DFT results

DFT (PBEsol) predicts that a (100)-oriented Pt4Pd3 surface (Immm, no. 71) (6.9 Å film) has an E_surf of 2.17 J m-2.

r2SCAN+SOC gives a (110)-oriented Y2ZnAl surface (P4/mmm, no. 123) (10.0 Å film) (remark: doubtful: it includes the strain energy of another functional's geometry) an E_surf of 1.18 J m-2.

BEEF-vdW gives a (110)-oriented Cs2TaF2Br4 surface (C2/m, no. 12) (6.1 Å film) (remark: doubtful: it includes the strain energy of another functional's geometry) an E_surf of 0.11 J m-2.

DFT (PBEsol) gives a (101)-oriented Ru4FeIr4 surface (I4/mmm, no. 139) (3.4 Å film) an E_surf of 3.42 J m-2.

HSEsol predicts that a (001)-oriented CaIrIn4 surface (Pmma, no. 51) (7.4 Å film) (remark: doubtful: it includes the strain energy of another functional's geometry) has an E_surf of 1.08 J m-2.

PET-OMAD-S (machine-learned potential) gives a (100)-oriented Cu2InGaSe2Te2 surface (C2, no. 5) (8.8 Å film) an E_surf of 0.59 J m-2.

DFT (r2SCAN) predicts that a (100)-oriented ScPtIn2 surface (I4/mmm, no. 139) (6.7 Å film) has an E_surf of 0.99 J m-2.

rev-vdW-DF2 gives a (11-20)-oriented AlBiS2 surface (R-3m, no. 166) (10.5 Å film) (remark: doubtful: it includes the strain energy of another functional's geometry) an E_surf of 0.61 J m-2.

DFT (PBEsol) predicts that a (010)-oriented yttrium niobate surface (P2/c, no. 13) (16.2 Å film) has an E_surf of 1.45 J m-2.

DFT (PBEsol) gives a (001)-oriented Ag2Te3 surface (Immm, no. 71) (5.0 Å film) an E_surf of 0.30 J m-2.

r2SCAN+SOC gives a (110)-oriented ZrNH surface (F-43m, no. 216) (8.8 Å film) (remark: doubtful: it includes the strain energy of another functional's geometry) an E_surf of 1.46 J m-2.

PET-OMAD-S (machine-learned potential) predicts that a (0001)-oriented TaRu3 surface (R-3m, no. 166) (8.8 Å film) has an E_surf of 2.52 J m-2.

HSEsol predicts that the (110) surface of CaAuGa (C2/m) (7.8 Å film) (remark: doubtful: it includes the strain energy of another functional's geometry) has an E_surf of 1.30 J m-2.

hybrid DFT (HSE06) gives a (111)-oriented RhNi3 surface (Pm-3m, no. 221) (6.2 Å film) (remark: doubtful: it includes the strain energy of another functional's geometry) an E_surf of 1.18 J m-2.

DFT (r2SCAN) gives a (100)-oriented Ta2Al3 surface (Fdd2, no. 43) (6.8 Å film) an E_surf of 1.78 J m-2.

DFT (PBEsol) gives a (10-10)-oriented TaReSi surface (P-62m, no. 189) (11.8 Å film) an E_surf of 2.78 J m-2.